Q: What does DFT (r2SCAN) give for orthorhombic Al3Pt2Hf (Pmc21, no. 26)?
A: The electron occupation of the 5d subshell per hafnium atom is 2.9, the mean energy of the filled hafnium 5d states measured from the Fermi level is -3.00 eV, the electron occupation of the 5d subshell per platinum atom is 9.0, the mean energy of the filled platinum 5d states measured from the Fermi level is -4.49 eV, the electron occupation of the 3p subshell per aluminum atom is 2.2 and the mean energy of the filled aluminum 3p states measured from the Fermi level is -4.02 eV.

Task: estimate the DFT (r2SCAN) result for orthorhombic SnIn2Rh2NiLa3 (Amm2, no. 38).
Answer: electron occupation of the 5d subshell per lanthanum atom 2.2, mean energy of the filled lanthanum 5d states measured from the Fermi level -2.27 eV, electron occupation of the 4f subshell per lanthanum atom 0.2, mean energy of the filled lanthanum 4f states measured from the Fermi level -1.53 eV, electron occupation of the 3d subshell per nickel atom 8.9 and mean energy of the filled nickel 3d states measured from the Fermi level -1.62 eV

Task: estimate the r2SCAN+rVV10 result for triclinic C9H9NO3S (P-1, no. 2).
Answer: electron occupation of the 2p subshell per nitrogen atom 3.4, occupied N 2p band center relative to the valence band maximum -4.83 eV, electron occupation of the 3p subshell per sulfur atom 1.5 and occupied S 3p band center relative to the valence band maximum -7.30 eV

Q: What does DFT (r2SCAN) give for NiRhP (P4/nmm)?
A: The electron occupation of the 3d subshell per nickel atom is 8.8, the mean energy of the filled nickel 3d states measured from the Fermi level is -2.70 eV, the electron occupation of the 4d subshell per rhodium atom is 8.3, the mean energy of the filled rhodium 4d states measured from the Fermi level is -3.04 eV, the electron occupation of the 3p subshell per phosphorus atom is 3.6 and the mean energy of the filled phosphorus 3p states measured from the Fermi level is -6.02 eV.

Task: estimate the DFT (r2SCAN) result for cubic MgBiSrBaO6 (F-43m, no. 216).
Answer: electron occupation of the 2p subshell per oxygen atom 5.2 and mean energy of the filled oxygen 2p states measured from the Fermi level -1.59 eV

Task: estimate the DFT (r2SCAN) result for trigonal Ti2InBa3O9 (P-3m1, no. 164).
Answer: electron occupation of the 5p subshell per barium atom 5.9, mean energy of the filled barium 5p states measured from the Fermi level -10.23 eV, electron occupation of the 5s subshell per indium atom 0.5, mean energy of the filled indium 5s states measured from the Fermi level -5.27 eV, electron occupation of the 5p subshell per indium atom 0.7 and mean energy of the filled indium 5p states measured from the Fermi level -3.38 eV

Q: What does r2SCAN+rVV10 give for orthorhombic CsPSeS2 (Immm, no. 71)?
A: The electron occupation of the 5p subshell per cesium atom is 6.0, the occupied Cs 5p band center relative to the valence band maximum is -7.28 eV, the electron occupation of the 3p subshell per phosphorus atom is 2.9, the electron occupation of the 4p subshell per selenium atom is 4.3, the occupied Se 4p band center relative to the valence band maximum is -2.40 eV and the electron occupation of the 3p subshell per sulfur atom is 4.7.

Task: estimate the DFT (r2SCAN) result for monoclinic Au5Ag5Pd2 (C2/m, no. 12).
Answer: electron occupation of the 4d subshell per palladium atom 9.5, mean energy of the filled palladium 4d states measured from the Fermi level -2.11 eV, electron occupation of the 4d subshell per silver atom 9.9, mean energy of the filled silver 4d states measured from the Fermi level -4.52 eV, electron occupation of the 5d subshell per gold atom 9.8 and mean energy of the filled gold 5d states measured from the Fermi level -4.23 eV

Q: What does DFT (r2SCAN) give for Sc6WTe2 (P-62m)?
A: The electron occupation of the 3d subshell per scandium atom is 1.9, the mean energy of the filled scandium 3d states measured from the Fermi level is -1.66 eV, the electron occupation of the 5d subshell per tungsten atom is 5.3, the mean energy of the filled tungsten 5d states measured from the Fermi level is -1.74 eV, the electron occupation of the 5s subshell per tellurium atom is 1.7 and the mean energy of the filled tellurium 5s states measured from the Fermi level is -12.95 eV.

Task: estimate the DFT (r2SCAN) result for tetragonal Co5MgLa2B2 (P4/mbm, no. 127).
Answer: electron occupation of the 5d subshell per lanthanum atom 2.7, mean energy of the filled lanthanum 5d states measured from the Fermi level -2.64 eV, electron occupation of the 4f subshell per lanthanum atom 0.3, mean energy of the filled lanthanum 4f states measured from the Fermi level -1.56 eV, electron occupation of the 3d subshell per cobalt atom 7.9 and mean energy of the filled cobalt 3d states measured from the Fermi level -1.77 eV

Task: estimate the DFT (r2SCAN) result for tetragonal SnNbZr2 (P4/mmm, no. 123).
Answer: electron occupation of the 5p subshell per tin atom 3.0 and mean energy of the filled tin 5p states measured from the Fermi level -2.83 eV

Task: estimate the DFT (r2SCAN) result for tetragonal Ga8NiZr2 (P4/mmm, no. 123).
Answer: electron occupation of the 4p subshell per gallium atom 2.1 and mean energy of the filled gallium 4p states measured from the Fermi level -4.33 eV

Q: What does DFT (r2SCAN) give for monoclinic AuPdBa3 (C2/m, no. 12)?
A: The electron occupation of the 5p subshell per barium atom is 6.0, the mean energy of the filled barium 5p states measured from the Fermi level is -14.34 eV, the electron occupation of the 4d subshell per palladium atom is 9.7, the mean energy of the filled palladium 4d states measured from the Fermi level is -2.67 eV, the electron occupation of the 5d subshell per gold atom is 9.8 and the mean energy of the filled gold 5d states measured from the Fermi level is -4.64 eV.

Q: What does r2SCAN+rVV10 give for C12H24B2F8GdNa5O21 (R32)?
A: The electron occupation of the 2p subshell per fluorine atom is 5.6 and the occupied F 2p band center relative to the valence band maximum is -4.08 eV.

Task: estimate the DFT (r2SCAN) result for Ni5CuGa2 (Pbam).
Answer: electron occupation of the 4p subshell per gallium atom 2.5 and mean energy of the filled gallium 4p states measured from the Fermi level -4.30 eV

Q: What does DFT (r2SCAN) give for tetragonal PtIr3Mg2Ge4 (P-4m2, no. 115)?
A: The electron occupation of the 5d subshell per platinum atom is 9.0, the mean energy of the filled platinum 5d states measured from the Fermi level is -4.46 eV, the electron occupation of the 5d subshell per iridium atom is 8.2, the mean energy of the filled iridium 5d states measured from the Fermi level is -3.41 eV, the electron occupation of the 4s subshell per germanium atom is 1.4 and the mean energy of the filled germanium 4s states measured from the Fermi level is -9.88 eV.

Q: What does DFT (r2SCAN) give for orthorhombic InNb12Sb3 (Pmmm, no. 47)?
A: The electron occupation of the 4d subshell per niobium atom is 4.3, the mean energy of the filled niobium 4d states measured from the Fermi level is -1.77 eV, the electron occupation of the 5s subshell per indium atom is 1.0, the mean energy of the filled indium 5s states measured from the Fermi level is -6.42 eV, the electron occupation of the 5p subshell per indium atom is 2.4 and the mean energy of the filled indium 5p states measured from the Fermi level is -2.33 eV.

Q: What does r2SCAN+U give for U2PuO6 (Immm)?
A: The electron occupation of the 6d subshell per uranium atom is 1.4, the occupied U 6d band center relative to the valence band maximum is -5.12 eV, the electron occupation of the 5f subshell per uranium atom is 2.7, the occupied U 5f band center relative to the valence band maximum is -1.25 eV, the electron occupation of the 6d subshell per plutonium atom is 1.3 and the occupied Pu 6d band center relative to the valence band maximum is -5.03 eV.

Q: What does DFT (r2SCAN) give for rhombohedral Y4Ra3O9 (R32, no. 155)?
A: The electron occupation of the 4d subshell per yttrium atom is 1.3, the occupied Y 4d band center relative to the valence band maximum is -1.77 eV, the electron occupation of the 2p subshell per oxygen atom is 5.1 and the occupied O 2p band center relative to the valence band maximum is -1.15 eV.

Task: estimate the DFT (r2SCAN) result for cubic IrRhMg2 (Fm-3m, no. 225).
Answer: electron occupation of the 4d subshell per rhodium atom 8.8, mean energy of the filled rhodium 4d states measured from the Fermi level -1.75 eV, electron occupation of the 5d subshell per iridium atom 8.6 and mean energy of the filled iridium 5d states measured from the Fermi level -1.85 eV

Task: estimate the r2SCAN+rVV10 result for monoclinic Ta2K3AsSe11 (Cc, no. 9).
Answer: electron occupation of the 4p subshell per selenium atom 4.4 and occupied Se 4p band center relative to the valence band maximum -2.37 eV

Task: estimate the DFT (r2SCAN) result for tetragonal CuPt4Sr2Ge3 (P-4m2, no. 115).
Answer: electron occupation of the 4p subshell per germanium atom 3.0 and mean energy of the filled germanium 4p states measured from the Fermi level -3.76 eV

Task: estimate the DFT (r2SCAN) result for hcp Ag.
Answer: electron occupation of the 4d subshell per silver atom 9.9 and mean energy of the filled silver 4d states measured from the Fermi level -4.75 eV

Task: estimate the r2SCAN+U result for Mn2OF3 (Pnma).
Answer: electron occupation of the 3d subshell per manganese atom 5.0, occupied Mn 3d band center relative to the valence band maximum -3.11 eV, electron occupation of the 2p subshell per oxygen atom 5.1, occupied O 2p band center relative to the valence band maximum -3.19 eV, electron occupation of the 2p subshell per fluorine atom 5.7 and occupied F 2p band center relative to the valence band maximum -5.21 eV